B1 Ga1 In2 P1 Sb3 (Pmm2, No. 25) was studied in PBEsol+D3 (remark: doubtful: it includes the strain energy of another functional's geometry), where its energy of mixing from In2GaBSb4 and In2GaBP4 in the Pmm2 structure equals 11.81 meV/atom.
S1 Se1 Zr1 (P21/m, No. 11) was studied in HSE06+D3 (remark: without LO-TO splitting), where its top optical phonon equals 321 cm⁻¹.
Br1 H1 Tl1 (Immm, No. 71) was studied in AFQMC, where its cohesive energy equals 2.642 eV/atom.
Within SevenNet-l3i5 (machine-learned potential), Cu1 P1 Ru1 (F-43m, No. 216) (remark: without LO-TO splitting) is found to have a top optical phonon of 305 cm⁻¹.
Within MACE-MPA-0 (machine-learned potential), yttrium dicarbide (Cmmm, No. 65) (remark: doubtful: the cells may differ in a second way, such as a distortion that only some of them made, so their differences needn't come from the stated change) is found to have a highest zone-centre vibration of the computed cell of 860.4 cm⁻¹.
Ga7 P4 Sb3 (R3m, No. 160) was studied in HSE06 hybrid DFT (remark: doubtful: it includes the strain energy of another functional's geometry), where its energy of formation equals -0.32 eV per atom.
Within HSE06 hybrid DFT, Cu4 Ru1 Ta1 (F-43m, No. 216) (remark: without LO-TO splitting) is found to have a top optical phonon of 389 cm⁻¹.
Within r2SCAN meta-GGA, Al2 Ga1 N3 (I-4m2, No. 119) (uniaxial [001] strain of -1.5%) is found to have a lattice constant a of 3.141 Å, a lattice constant c of 13.01 Å, a density of 4.288 g/cm³, a mean distance to the nearest neighbour of 1.898 Å, a shortest distance from Al to its first shell of neighbours of 1.887 Å and a longest distance from Al to its first shell of neighbours of 1.894 Å.
Within rev-vdW-DF2, Br4 Hg1 Pb2 (C2/m, No. 12) is found to have a hole mass (harmonic mean over directions) of 0.426 m_e, a shear modulus (Hill average) of 3.92 GPa, a Young's modulus (Hill average) of 10.28 GPa, a Poisson's ratio (Hill average) of 0.310 and a longitudinal speed of sound in a polycrystal of 1.583 km/s.
Within r2SCAN meta-GGA, WMoIrCo (Pmmm) is found to have a density of states within about 0.2 eV of the Fermi level of 0.502 states/eV per atom and a mean Fermi velocity of 6.302 10⁵ m/s.
AlB2-type niobium diboride (P6/mmm, No. 191) was studied in DFT-LDA, where its bulk modulus equals 314 GPa.
Zr8Sn3Ge (P422) was studied in r2SCAN meta-GGA, where its density of states within about 0.4 eV of the Fermi level equals 0.520 states/eV per atom.
Within r2SCAN meta-GGA, Ca1 Cd1 O1 S1 (P63mc, No. 186) (in the CaCdOSe lattice) is found to have a mean distance to the nearest neighbour of 2.319 Å and a mean distance from the S site to its 3 nearest neighbours of 2.579 Å.
Within HSE06 hybrid DFT, Ag1 Cd1 Cs1 O2 (C2/m, No. 12) (in the CsNaCdO2 lattice) (remark: without LO-TO splitting) is found to have a top optical phonon of 489 cm⁻¹.
Ca2Mn4PbGe3 (Amm2) (on the lattice of Ba2Mn4PbGe3) was studied in SOGGA, where its net moment equals 0.92 μB per atom.
ZrMo3N2 (Amm2) was studied in HISS, where its calculated band gap equals 0.00 eV.
Within DFT-LDA, C4 Si1 Ti1 V2 (P3m1, No. 156) (in the TiMo2SiC4 lattice) is found to have a density of states within about 0.2 eV of the Fermi level of 0.523 states/eV per atom.
Ag2CdSnSTe3 (Cm) (-2% uniaxial strain along [010]) was studied in GW (G0W0 from r2SCAN), where its calculated band gap equals 0.54 eV.
Within r2SCAN meta-GGA, BaSrBiTaO6 (Cm) is found to have an energy of formation of -2.76 eV per atom.
Mo1 N3 V2 (R32, No. 155) was studied in OFR2, where its volume equals 9.0 Å³ per atom.
Os1 Pt2 V1 (P4/mmm, No. 123) was studied in PBEsol+DMFT, where its largest lasting moment of a d shell in the paramagnet equals 0.410 μB, its largest instantaneous moment of a d shell equals 1.868 μB and its mass enhancement of the quasiparticles equals 1.256.
CuAu-ordered GaAlN2 (strained +2.25% in shear between [100] and [001]) was studied in WC, where its calculated band gap equals 2.84 eV.
Cu1 Ni2 Pd1 Sc4 (R-3m, No. 166) (+1% equibiaxial strain in (10-10)) was studied in DFT (PBEsol), where its volume equals 16.3 Å³ per atom.
Within r2SCAN+D3(BJ), S2 Se1 Te1 Zr2 (Cm, No. 8) is found to have a volume of 25.4 Å³ per atom.